Simulation summary

Q: What does ωB97M-V/C-PCM//B3LYP-D4 give for the aqueous SiF3-CH2SiH3 + HF2⁻ reaction (Si-C bond broken, SiC or SiCO cluster model) (3 additional explicit water molecules, 1 M etchant, associative mechanism) (remark: this method missed its lab check)?
A: The G_rel of the product complex (25 °C, reference: infinitely separated reactants) is -92.6 kJ mol⁻¹.

Q: What does LC-ωPBE-D3(BJ)/SMD//B3LYP-D4 give for the aqueous cleavage of the Si-Si bond of Si(SiH3)2(OH)-SiH3 (a cluster model of silicon) by HF with H3O⁺ (3 further explicit waters, etchant at 1 mol/L, its parts already together, associative path) (remark: this method missed its lab check; a structure keeps a stray imaginary mode)?
A: The G_rel of the product complex (25 °C, reference: infinitely separated reactants) is -73.5 kJ mol⁻¹.

Task: estimate the PBE0-D3(BJ)/SMD//B3LYP-D4 result for the aqueous cleavage of the Si-Si bond of SiH3-SiH3 (a cluster model of silicon) by F⁻ (3 further explicit waters, etchant at 1 mol/L, associative path) (remark: this method missed its lab check).
Answer: G_rel of the product complex (25 °C, reference: infinitely separated reactants) -17.4 kJ mol⁻¹

Q: What does ωB97M-V/C-PCM//B3LYP-D4 give for the aqueous-phase oxidation of GeH(SiH3)(OH)-SiH3 (a model cluster for SiGe) with H2O2 at the Ge-Si bond (3 additional explicit water molecules, 1 M etchant, stepwise oxidation) (remark: this method missed its lab check)?
A: The G_rel of the product complex (25 °C, reference: infinitely separated reactants) is -431.0 kJ mol⁻¹.

Task: estimate the LC-ωPBE-D3(BJ)/SMD//B3LYP-D4 result for the hydrolysis of the Si-Si bond in Si(OH)3-SiH2OH (a cluster model of silicon) in aqueous solution (neat H₂O, associative path, 3 added explicit H₂O) (remark: this method missed its lab check).
Answer: G_rel of the product complex (25 °C, reference: infinitely separated reactants) -103.2 kJ mol⁻¹

Q: What does LC-ωPBE-D3(BJ)/SMD//B3LYP-D4 give for the aqueous cleavage of the Si-O bond of Si(OSiH3)(OH)2-OSiH3 (a cluster model of SiO2) by acid hydrolysis with H3O⁺ (3 further explicit waters, etchant at 1 mol/L, associative path) (remark: this method missed its lab check; probably too high, as the hydronium must stay beside the bond)?
A: The G_rel of the product complex (25 °C, reference: infinitely separated reactants) is 54.9 kJ mol⁻¹.

Task: estimate the PBE0-D3(BJ)/SMD//B3LYP-D4 result for the reaction SiH2(OH)-Si(OH)3 + OH⁻ (Si-Si cleavage, aqueous, Si cluster model) (3 additional explicit water molecules, 1 M etchant, associative mechanism) (remark: this method missed its lab check).
Answer: G_rel of the product complex (25 °C, reference: infinitely separated reactants) -132.7 kJ mol⁻¹

Q: What does r²SCAN-D4/SMD//B3LYP-D4 give for the reaction of the F⁻ anion with the silicon nitride model compound Si(NH2)2(OH)-NHSiH3 to break the Si–N bond under aqueous conditions (3 additional explicit water molecules, 1 M etchant, associative mechanism) (remark: this method missed its lab check)?
A: The G_rel of the product complex (25 °C, reference: infinitely separated reactants) is 3.0 kJ mol⁻¹.

Q: What does ωB97M-V/C-PCM//B3LYP-D4 give for Nb-O bond breaking by H3PO4(aq) in Nb2O5 modeled as a NbO(OH)2-ONbO(OH)2 cluster (with 3 extra explicit water molecules and 1 M etchant, route where the new group first attaches to the metal) (remark: this method missed its lab check; includes the metal's uptake of water; the metal may hold too few waters; forms with a further bridge, which can be much lower, were left out)?
A: The G_rel of the product complex (25 °C, reference: infinitely separated reactants) is -6.1 kJ mol⁻¹.

Task: estimate the PBE0-D3(BJ)/SMD//B3LYP-D4 result for the aqueous cleavage of the Si-Si bond of SiH2(OH)-SiH2OH (a cluster model of silicon) by HF (3 further explicit waters, etchant at 1 mol/L, associative path) (remark: this method missed its lab check).
Answer: G_rel of the product complex (25 °C, reference: infinitely separated reactants) -99.6 kJ mol⁻¹

Task: estimate the LC-ωPBE-D3(BJ)/SMD//B3LYP-D4 result for Cl⁻-induced W–O bond scission in the WO3 model cluster WO2(OH)-OWO2OH in water (with 3 extra explicit water molecules and 1 M etchant, route where the new group first attaches to the metal) (remark: this method missed its lab check; includes the metal's uptake of water; the metal may hold too few waters; forms with a further bridge, which can be much lower, were left out).
Answer: G_rel of the product complex (25 °C, reference: infinitely separated reactants) 0.7 kJ mol⁻¹

Task: estimate the PBE0-D3(BJ)/SMD//B3LYP-D4 result for aqueous-phase scission by H3PO4 of the Al–O linkage in the [Al(OH)3–OSi(OH)3]⁻ cluster representing a silicate of aluminum (with 3 extra explicit water molecules and 1 M etchant, route where the new group first attaches to the metal) (remark: this method missed its lab check; includes the metal's uptake of water; the metal may hold too few waters; forms with a further bridge, which can be much lower, were left out).
Answer: G_rel of the product complex (25 °C, reference: infinitely separated reactants) -30.7 kJ mol⁻¹

Task: estimate the PBE0-D3(BJ)/SMD//B3LYP-D4 result for the aqueous cleavage of the Si-Sn bond of SiF3-SnH3 (a cluster model of SiGeSn) by F⁻ (3 further explicit waters, etchant at 1 mol/L, associative path) (remark: this method missed its lab check).
Answer: G_rel of the product complex (25 °C, reference: infinitely separated reactants) -94.6 kJ mol⁻¹

Q: What does r²SCAN-D4/SMD//B3LYP-D4 give for Si-Ge bond breaking by HF2⁻(aq) in SiGe modeled as a Si(GeH3)(OH)2-GeH3 cluster (3 additional explicit water molecules, 1 M etchant, associative mechanism) (remark: this method missed its lab check)?
A: The G_rel of the product complex (25 °C, reference: infinitely separated reactants) is -95.6 kJ mol⁻¹.

Q: What does ωB97M-V/SMD//B3LYP-D4 give for the aqueous cleavage of the Si-Si bond of Si(SiH3)(OH)2-SiH3 (a cluster model of silicon) by NH3 (3 further explicit waters, etchant at 1 mol/L, associative path) (remark: this method missed its lab check)?
A: The G_rel of the product complex (25 °C, reference: infinitely separated reactants) is -62.8 kJ mol⁻¹.

Q: What does LC-ωPBE-D3(BJ)/SMD//B3LYP-D4 give for aqueous-phase HF attack cleaving the Ge–N linkage of the Ge(OH)3-NHGe(OH)3 cluster representing an oxidized germanium nitride surface (3 additional explicit water molecules, 1 M etchant, associative mechanism) (remark: this method missed its lab check)?
A: The G_rel of the product complex (25 °C, reference: infinitely separated reactants) is -2.9 kJ mol⁻¹.

Q: What does r²SCAN-D4/SMD//B3LYP-D4 give for the cleavage of the Ge–O bond by HF in water for the Ge(OH)3-OSi(OH)3 cluster model of oxidized SiGe (3 additional explicit water molecules, 1 M etchant, associative mechanism) (remark: this method missed its lab check)?
A: The G_rel of the product complex (25 °C, reference: infinitely separated reactants) is 8.1 kJ mol⁻¹.

Q: What does LC-ωPBE-D3(BJ)/SMD//B3LYP-D4 give for zirconium–oxygen bond rupture by the combined action of HF and H3O⁺ in water for the Zr(OH)3–OSi(OH)3 cluster representing zirconium silicate (route starting with metal binding of the new group, in 1 M pre-associated etchant with 3 extra explicit solvent waters) (remark: this method missed its lab check; includes the metal's uptake of water; the metal may hold too few waters; forms with a further bridge, which can be much lower, were left out)?
A: The G_rel of the product complex (25 °C, reference: infinitely separated reactants) is -79.8 kJ mol⁻¹.

Q: What does ωB97M-V/SMD//B3LYP-D4 give for the aqueous cleavage of the Si-C bond of Si(NH2)3-CH2SiH3 (a cluster model of SiCN) by acid hydrolysis with H3O⁺ (3 further explicit waters, etchant at 1 mol/L, associative path) (remark: this method missed its lab check)?
A: The G_rel of the product complex (25 °C, reference: infinitely separated reactants) is -165.4 kJ mol⁻¹.

Task: estimate the PBE0-D3(BJ)/SMD//B3LYP-D4 result for HF2⁻-induced Si–C bond scission in SiF3–CH3 (low-k OSG cluster model) in aqueous solution (4 additional explicit water molecules, 1 M etchant, associative mechanism) (remark: this method missed its lab check).
Answer: G_rel of the product complex (25 °C, reference: infinitely separated reactants) -109.5 kJ mol⁻¹

Q: What does LC-ωPBE-D3(BJ)/SMD//B3LYP-D4 give for the aqueous cleavage of the Si-Si bond of SiH3-SiH3 (a cluster model of silicon) by F⁻ with NH4⁺ (microsolvated by 3 additional H2O, c(preassociated etchant) = 1 mol/L, associative path) (remark: this method missed its lab check)?
A: The G_rel of the product complex (25 °C, reference: infinitely separated reactants) is -27.1 kJ mol⁻¹.

Task: estimate the ωB97M-V/C-PCM//B3LYP-D4 result for the Si-C hydrolysis step in acidic wet etching of low-k OSG (modeled by the SiF3-CH3 cluster) with aqueous H3O⁺ (1 further explicit water, etchant at 1 mol/L, associative path) (remark: this method missed its lab check; a structure keeps a stray imaginary mode; with so few waters the separated reactants lie too high, so the etchant seems too reactive).
Answer: G_rel of the product complex (25 °C, reference: infinitely separated reactants) -3.1 kJ mol⁻¹

Task: estimate the r²SCAN-D4/SMD//B3LYP-D4 result for the aqueous cleavage of the Si-O bond of Si(OH)3-OB(OH)3⁻ (a cluster model of borosilicate glass) by water (helped by H3PO4) (3 additional explicit water molecules, 1 M etchant, associative mechanism) (remark: this method missed its lab check).
Answer: G_rel of the product complex (25 °C, reference: infinitely separated reactants) -23.6 kJ mol⁻¹

Task: estimate the ωB97M-V/SMD//B3LYP-D4 result for aqueous-phase Si–N bond cleavage by H2O, aided by ethylenediamine, in the SiN_x model cluster Si(NHSiH3)2(OH)-NHSiH3 (3 additional explicit water molecules, 1 M etchant, associative mechanism) (remark: this method missed its lab check).
Answer: G_rel of the product complex (25 °C, reference: infinitely separated reactants) -6.6 kJ mol⁻¹